Calculated properties

Within HISS, an As vacancy with added 2 H near the interface of Al2O3 on Ga-terminated GaAs(001) (1.7 Å into the GaAs from interface 1, the upper cation-terminated (001) face of GaAs against Al2O3) (remark: one site in one model; the defect moves or rebonds away from this site; includes a wider rearrangement of the stack; a lower state of another sort isn't counted; not checked against measurements) is found to have a binding energy (positive if bound) relative to 2 free H atoms (charge +1 before and after) of 5.44 eV, a binding energy (positive if bound) relative to 2 free H atoms (Fermi level at the VBM of GaAs) of 5.44 eV and a binding energy (positive if bound) relative to 2 free H atoms (Fermi level at mid-gap of GaAs) of 5.94 eV.
The removal of one surface atom as SiO(g) on H-terminated 4H-SiC(000-1) (one H per top C atom) after adsorption of 24.4 O per nm² (0.98 nm² cell) was studied in rev-vdW-DF2//r2SCAN+rVV10 (remark: not checked against measurements; a rebuilt layer, which a real surface needn't reach; an upper bound; on the hexagonally stacked one of this polytype's two terraces), where its removal energy (at the easiest site found, with any ligands taken from the surface) equals 7.45 eV.
Within r2SCAN meta-GGA, a Zn atom (bonded to 4 O; to 5 O without the defect; 2.79 Å from the defect) at an O vacancy (charge +2; the missing O was bonded to 2 Ga and 1 Zn; nearest metals Ga at 2.1 Å, Zn at 2.1 Å, Ga at 2.5 Å, Zn at 2.8 Å and Ga at 3.1 Å) in amorphous Ga-Zn-O with Ga:Zn = 2:1 (remark: such values missed their lab check; a learned potential made the glass; includes a lasting rearrangement of the glass) is found to have a quadrupole coupling C_Q of ⁶⁷Zn of 21.2 MHz and a field-gradient asymmetry η of 0.45.
Within PBEsol + harmonic transition-state theory on rescaled r2SCAN geometries and vibrations, Cl migration by the interstitial mechanism in TiAl [P4/mmm] (in the fastest direction, along [001]) (remark: not checked against measurements; run without spin, though r2SCAN would give the crystal moments; most of the impurity would be trapped at vacancies, so a measured diffusivity would be lower) is found to have a log10 of the diffusivity in m²/s (100 °C) of -28.8, a log10 of the diffusivity in m²/s (400 °C) of -18.5, a log10 of the diffusivity in m²/s (800 °C) of -13.7, an activation energy of diffusion (Arrhenius slope at 400 °C) of 1.72 eV and a log10 of the diffusion prefactor D0 in m²/s (400 °C) of -5.6.